Calculated properties

Within DFT-r2SCAN, the F-N pair (F off-centre on a vacant Mo site and interstitial N) in Mo (Im-3m) (108-site supercell, 2.51 Å apart, sharing no host neighbours, F beside 5 Mo, N beside 5 Mo) is found to have an excess relaxation volume of the pair over the two separated defects combined of -5.1 Å^3, a maximum host-atom displacement of 0.24 Å, a QTAIM atomic charge q(F) of -0.79 e, a shortest F-Mo interatomic distance of 2.13 Å, a displacement of F from the ideal lattice site of 1.14 Å and a QTAIM atomic charge q(N) of -1.37 e.
An O atom (bonded to 2 In and 1 Ga; 3.14 Å from the defect) at interstitial H (charge -1; as H on metal; nearest metals In at 1.8 Å, In at 2.1 Å, Zn at 3.0 Å, In at 3.1 Å and In at 3.4 Å) in amorphous oxide with a metal composition of In:Ga:Zn = 4:1:1 was studied in DFT-r2SCAN (remark: not checked against measurements; a learned potential made the glass; usually not the lowest form at this charge; without the cell's charged background, about 0.2 eV higher per unit of positive charge; with the core hole its sign may differ), where its O 1s binding energy shift in the initial-state approximation, relative to the O mean in the pristine film equals -0.54 eV and its initial-state O 1s core-level binding energy shift relative to the same atom in the defect-free structure equals -0.16 eV.
Within r²SCAN+rVV10, the etch step (*Ge)GeCl3 + Br(g) → *Ge• + GeBrCl3(g) (Br• breaking the last Ge-Ge back bond; once the site has reacted with 2 Cl2) on Ge(100)-(2×1), with one Cl on each dimer atom (1.28 nm² cell) (remark: not checked against measurements; includes the strain of a crowded layer) is found to have a product desorption energy of 0.34 eV.
A Si atom (in ClH2Si; bonded to 2 H and Cl, and to C of the surface) of reacted SiH2Cl2 (split into ClH2Si (on C and Si) and Cl (on Si)) on clean hexagonal 4H-SiC(112̄0) (coverage 0.93 × 10¹⁴ cm⁻²) was studied in PBEsol ΔSCF on r²SCAN+rVV10 geometries (remark: its lab check passed, but had no case like this; other products may be lower), where its binding energy E_b of the silicon 2p3/2 level with respect to the vacuum level of the surface without adsorbates (calibrated to one measured line) equals 107.08 eV and its Si 2p3/2 binding energy shift relative to the substrate peak equals 1.51 eV.
Within r²SCAN+rVV10//rev-vdW-DF2, solid Zn(C8H14NO)2 (C8H14NO has SMILES CC([O-])=CC(C)=NC(C)C) (molecular crystal, space group Iba2, 4 formula units per primitive cell) (remark: the same calculation in rev-vdW-DF2 missed its lab check on differences between like compounds; melting and decomposition are ignored) is found to have a log10 vapour pressure (Pa) at 25 °C of -6.6, a log10 vapour pressure (Pa) at 125 °C of -0.4, a log10 vapour pressure (Pa) at 175 °C of 1.6, a log10 vapour pressure (Pa) at 225 °C of 3.2 and a sublimation temperature T_sub at a vapour pressure of 1 mmHg of 463 K.
A Ga atom (bonded to 5 O; 3.91 Å from the defect) at an O vacancy with one H 2.2 Å away (charge -1; as H on metal; the missing O was bonded to 1 In, 1 Ga and 2 Zn; the metals nearest to the vacant site are Ga at 1.7 Å, Zn at 1.8 Å, Zn at 2.3 Å, In at 2.4 Å and Zn at 2.9 Å) in a-InGaZnO₄ model prepared by cooling at 3 K/ps was studied in DFT-r2SCAN (remark: not checked against measurements; a learned potential made the glass; metals trap two of the electrons, and in HSE06 such forms are almost never as stable as charge +1; without the cell's charged background, about 0.2 eV higher per unit of positive charge; with the core hole its sign may differ), where its Ga 1s binding energy shift in the initial-state approximation, relative to the Ga mean in the pristine film equals -0.15 eV and its initial-state Ga 1s core-level binding energy shift relative to the same atom in the defect-free structure equals -0.07 eV.
Within harmonic transition-state theory on r²SCAN+rVV10//rev-vdW-DF2, the dissociation of adsorbed SiCl₃N(CH₃)₂ into adsorbed SiCl₂N(CH₃)₂ and Cl on the Si/Ti-terminated Ti₅Si₃(0001) surface (remark: the same calculation in rev-vdW-DF2 missed its lab check on barriers; run without spin, with rev-vdW-DF2's change with spin added; the program warned about an electronic state; the saddle is mainly another motion than the bond's breaking) is found to have a log10(k_1/s⁻¹), forward step, T = 200 °C of 13.0, a log10(k_1/s⁻¹), forward step, T = 300 °C of 13.1, a log10(k_1/s⁻¹), forward step, T = 400 °C of 13.1, a log10 of the reverse rate constant in s⁻¹ at 300 °C, per site at unit coverages of -22.5 and a log₁₀ of the surface reaction probability per collision from the gas phase at 300 °C of 0.0.
Within binary-encounter-Bethe (BEB) theory on G0W0 levels//ωB97X-D3(BJ), gaseous RhCp(thf) (name: (cyclopentadienyl)(tetrahydrofuran)rhodium) (remark: not checked against measurements) is found to have a total cross section for ionization by electron impact at 50 eV of 33.2 Å², a total cross section for ionization by electron impact at 70 eV of 34.7 Å², a total cross section for ionization by electron impact at 100 eV of 33.6 Å², a total cross section for ionization by electron impact at 200 eV of 26.7 Å², a total cross section for ionization by electron impact at 500 eV of 15.7 Å² and a total cross section for ionization by electron impact at 1000 eV of 9.53 Å².
N on S's site next to a vacancy of S in 2H-MoS2 (P63/mmc) (2H polytype, at the measured lattice, charge 0, Cs but nearly C3v symmetry) was studied in DFT-HSE06, where its mean separation of the defect's nitrogen atom from 3 neighbouring molybdenum atoms equals 1.928 Å.
Within DD-PBE0 on HSE06 geometries, substitutional bismuth on the aluminum site in α-Al₂O₃ (R3̄c) (charge -1, spin 1/2, about C3 symmetry, nucleus: Bi with 3 O at 2.14 Å, part of the defect and with the most spin) is found to have a local spin population from Voronoi analysis of 0.496 electrons.
Within binary-encounter-Bethe (BEB) theory on G0W0 levels//ωB97X-D3(BJ), gaseous TeCl(OEt) (name: chloro(ethoxo)tellurium) (remark: not checked against measurements) is found to have a total cross section for ionization by electron impact at 10 eV of 0.456 Å², a total cross section for ionization by electron impact at 12 eV of 1.12 Å², a total cross section for ionization by electron impact at 15 eV of 3.08 Å², a total cross section for ionization by electron impact at 20 eV of 6.71 Å², a total cross section for ionization by electron impact at 30 eV of 11.7 Å² and a total cross section for ionization by electron impact at 50 eV of 15.5 Å².
One CH4 molecule in GeS₂ (amorphous) (most favorable site in one cell, center to nearest glass atom 3.13 Å before insertion, shortest contact after insertion 2.91 Å for H–S, no thermal motion) was studied in r²SCAN+rVV10 (remark: a learned potential made the glass), where its harmonic wavenumber ν̃ of the highest-frequency guest mode in a rigid glass matrix equals 3140 1/cm, its 2nd highest harmonic eigenfrequency of the guest with the glass immobilised equals 3130 1/cm, its harmonic vibrational frequency of the guest's 3rd highest mode with the glass atoms frozen equals 3110 1/cm, its guest harm. vib. freq. (4th highest, glass fixed) equals 3000 1/cm, its guest harm. vib. freq. (5th highest, glass fixed) equals 1530 1/cm and its guest harm. vib. freq. (6th highest, glass fixed) equals 1510 1/cm.
the reaction MoCl5* + SiI3* → MoCl4* + SiClI3* on Si-terminated Mo5Si3(110) was studied in rev-vdW-DF2 (remark: the saddle has no imaginary mode on a rigid slab; further bonds break past the saddle), where its Mo–Cl distance in the transition state, breaking bond equals 2.48 Å, its TS Cl···Si distance (bond formation) equals 3.20 Å, its net Bader charge on the adsorbate in the activated complex equals -1.90 e and its ZPVE correction to the forward barrier height equals 0.01 eV.
Within RPBE//r²SCAN+rVV10, the reaction O-Ta(NMe2)4* + H2S → O-Ta(NMe2)3(SH)* + HNMe2 (co-reactant's ligand exchange; following O-H* + Ta(NMe2)5 → O-Ta(NMe2)4* + HNMe2; the grafted Ta is bonded to one O of the surface) on α-cristobalite SiO₂(101) surface with 4.9 single silanol groups/nm² (in-plane supercell area of 1.63 nm²) (remark: r2SCAN+rVV10 missed its lab check on barriers; a lower path may exist) is found to have a reaction barrier with respect to the adsorbed initial state of 0.14 eV, a saddle-point energy relative to the reactant asymptote of 0.13 eV, a reverse activation energy relative to the adsorbed products of 0.69 eV and an overall barrier E_b (biggest climb from any state to a downstream state, up to and including desorption) of 0.14 eV.
Within optB86b-vdW on r²SCAN geometries, Mn migration by the vacancy mechanism in PtAl2 (Fm-3m) (on Al's site, paired with a vacancy of Al) (remark: the same calculation in r2SCAN missed its lab check) is found to have an E_a for diffusion at constant c_v of 0.90 eV.
the gas-phase dissociation MgCl(NMe2)⁺ → MgCl + NMe2⁺ (rearranged) was studied in ωB97M-V//ωB97X-D3(BJ) (remark: not checked against measurements), where its dissociation energy (T = 0 K) equals 1.06 eV.
the reaction HCOOH* → CHOH* + O* on Ir(111) precovered with 2.9 CH2CHCH2 per nm² (1.03 nm² cell) was studied in harmonic transition-state theory on rev-vdW-DF2 (remark: this method missed its lab check on clean surfaces' barriers), where its log10(k_1/s⁻¹), forward step, T = 200 °C equals 2.0, its log10(k_1/s⁻¹), forward step, T = 300 °C equals 3.7, its log10(k_1/s⁻¹), forward step, T = 400 °C equals 4.9 and its log10 of the reverse rate constant in s⁻¹ at 300 °C, per site at unit coverages equals 6.0.
A C atom (bonded to 3 H and N; C-N 1.44 Å; one of 7 alike) of intact adsorbed Sn(NMe2)4 on clean monoclinic HfO₂(1̄11) surface (coverage 0.76 × 10¹⁴ cm⁻²) was studied in PBEsol ΔSCF on r²SCAN+rVV10 geometries (remark: its lab check passed, but had no case like this), where its binding energy E_b of the carbon 1s level with respect to the vacuum level of the surface without adsorbates (calibrated to one measured line) equals 290.15 eV.
Within r²SCAN+rVV10//rev-vdW-DF2, the cyclic surface species cyclo[C(CCH₂)CHCHCHCH] on the mixed cobalt/silicon-terminated CoSi₂(110) face (remark: the same calculation in rev-vdW-DF2 missed its lab check on binding energies) is found to have an adsorption free energy in the harmonic approximation at 200 °C and 10 Pa of -1.85 eV, an adsorption free energy in the harmonic approximation at 300 °C and 10 Pa of -1.52 eV and an adsorption free energy in the harmonic approximation at 400 °C and 10 Pa of -1.20 eV.
A hydroxyl's O at interstitial H (charge +1) in amorphous In-Ga oxide (In:Ga = 1:2) was studied in DFT-r2SCAN (remark: such values missed their lab check; a learned potential made the glass; some sites aren't minima in HSE06; some sites include a lasting rearrangement of the glass), where its mean magnitude of the ¹⁷O quadrupolar coupling constant C_Q over the 10 sites coordinated by 1 In and 1 Ga equals 6.45 MHz and its mean magnitude of the ¹⁷O quadrupolar coupling constant C_Q over the 4 sites coordinated by 1 In and 2 Ga equals 5.44 MHz.
Within PBEsol ΔSCF on r²SCAN+rVV10 geometries, a surface Zr atom (bonded to 6 O, and to Br of the adsorbate; 1.1 Å below the adsorbate-free surface's top heavy atom) beside intact adsorbed HBr on clean monoclinic ZrO₂(1̄11) surface (coverage 0.75 × 10¹⁴ cm⁻²) (remark: its lab check passed, but had no case like this; its calibration, in a metal, may not carry over; at best metastable, as a reacted form is lower; less sure for a transition metal in a compound) is found to have a binding energy E_b of the zirconium 3d5/2 level with respect to the vacuum level of the surface without adsorbates (calibrated to one measured line) of 186.60 eV.
the reaction Ru(Me-amd)2(CO)2* → Ru(CH3NC(CH3)NCH2)(Me-amd)(CO)2* + H* on Ru(0001) precovered with 23.9 B per nm² (1.59 nm² cell, Me-amd: N,N'-dimethylacetamidinate) was studied in RPBE//rev-vdW-DF2 (remark: the surface itself rearranges; the saddle has no imaginary mode on a rigid slab; the search may have missed a lower arrangement of the layer), where its forward barrier E_a,fwd, referenced to the adsorbed reactant equals 1.00 eV.
substitutional Sn on an Zn site near the amorphous Al₂O₃/amorphous InGaZn₄O₇ interface (a-InGaZn₄O₇ side, 1.4 Å from interface 2, site with 4 O nearest neighbors) was studied in TASK (remark: one site in one model; shallow levels aren't counted; includes a wider rearrangement of the stack), where its equilibrium trap charge state with E_F at E_v of a-InGaZn₄O₇ equals 2 e and its stable defect charge for the Fermi level at the bottom of the conduction band of amorphous InGaZn₄O₇ equals 0.00 e.
Antimony interstitial migration in zinc-blende InP (path: the lowest for long-range travel, charge +1) was studied in DFT-r2SCAN (remark: a rival form or path lies close; this method missed its lab check), where its lowest eigenvalue of the saddle-point elastic dipole tensor relative to the orientation-averaged ground state (positive for lattice expansion) equals -6.9 eV, its second-largest eigenvalue of the migration dipole tensor P_sad − ⟨P_gs⟩, ground state averaged over its orientations, positive sign for dilation equals -2.0 eV and its max. principal value of the migration dipole tensor, transition state minus orientational average of the ground state (> 0 for expansion) equals 5.3 eV.
a lone Ni adatom on biaxially stretched single-layer WS₂ (3% tensile strain) was studied in rev-vdW-DF2 (remark: the same calculation in r2SCAN+rVV10 missed its lab check on metal adatoms; the program warned about an electronic state), where its adsorption energy referenced to the isolated gas-phase atom (negative if bound) equals -3.276 eV.
Within B2GP-PLYP-D3(BJ)//ωB97X-D3(BJ), the gas-phase ion-pair formation e⁻ + Y(iPr)Cl2 → Y(iPr)Cl⁺ + Cl⁻ + e⁻ (remark: not checked against measurements) is found to have a 0 K thermochemical limit for the reaction of 7.48 eV.
the first transition state in the aqueous cleavage of the Ta-O bond of TaO(OH)2-OTaO(OH)2 (a cluster model of Ta2O5) by two HF (3 further explicit waters, etchant at 1 mol/L, its parts already together, a path on which the metal first binds the new group; at this point: Ta-F forms and H transfer) was studied in B3LYP-D4/C-PCM, where its modulus of the imaginary frequency ω_i equals 73 1/cm.
Within LAK on r²SCAN geometries, an In atom (bonded to 5 O; 3.03 Å from the defect) at an O vacancy holding one H (charge +1; as H on metal; the missing O was bonded to 3 In and 1 Ga; nearest metals In at 2.5 Å, In at 2.5 Å, In at 2.7 Å, Ga at 2.7 Å and In at 3.0 Å) in amorphous In-Ga-O with In:Ga = 1:1 (remark: such values missed their lab check, which had only other elements; a learned potential made the glass; includes a lasting rearrangement of the glass) is found to have a QCC C_Q for In-115 of -123 MHz.
an adatom of nitrogen on the (111)-oriented copper surface (nitrogen overlayer of 5.9 atoms/nm² (3 per cell), most loosely bound atom at its most stable binding site, others left adsorbed) was studied in rev-vdW-DF2 (remark: this atom moved to a lower site on the surface, so it may no longer be the most weakly bound; metastable, as a structure with two adatoms bonded lies lower), where its Δz of N from the topmost clean-surface atoms (positive outward) equals 0.98 Å, its shortest N–Cu distance equals 1.84 Å, its distance d_N–N to the nearest neighbouring N of the overlayer equals 3.69 Å and its AIM atomic charge q_N equals -0.97 e.
Substitutional arsenic on the magnesium site in ordered Mg₀.₅Zn₀.₅O (Pmc2₁) (ordered phase of the alloy) was studied in DFT-HSE06 (remark: the host's gap may be too narrow), where its ε(3+/+) − E_v equals 1.98 eV and its E_c − ε(3+/+) equals 1.88 eV.
The reaction C=C + HCl → C(Cl)-CH of one molecule with one C=C bond in hydrogenated amorphous carbon with 36 atomic percent hydrogen (simulated as C₉₆H₅₄) (at one 1.32 Å bond picked as typical, with the attacked C bonded to 3 C, and the double bond's other C to 1 H and 2 C at angles of 117° and 122° to the bond, with the molecule beside it, before it reacts) was studied in r²SCAN+rVV10 (remark: the glass is a bond-switching model), where its Bader effective charge of the C being attacked equals 0.07 e, its Bader atomic charge of the other C in the double bond equals -0.14 e, its atoms-in-molecules (AIM) net charge of the molecule's chlorine equals -0.35 e and its net Bader charge on the transferring H equals 0.32 e.
Within r²SCAN+rVV10, a (001)-oriented polar orthorhombic Hf₀.₅Zr₀.₅O₂ film (space group Pca2_1) between two short-circuited RuAl(110) electrodes (8 cation planes thick, ordered alloy, CsCl-type RuAl strained to fit the film, abrupt single-domain model, polarization counted from cubic fluorite, with 1/2 O added and 1/2 H added for each outermost cation at its top interface, polarized away from the top interface) (remark: not checked against measurements) is found to have an out-of-plane polarization P_z of the film's central structure, evaluated at zero field with cubic fluorite as the reference of 55.2 μC/cm², a displacement field D in the middle of the film of 55.5 μC/cm², an out-of-plane lattice strain in the center of the film relative to bulk under the same in-plane strain of -0.1 % and an average out-of-plane polar displacement of cations relative to anions in the bulk of 0.29 Å.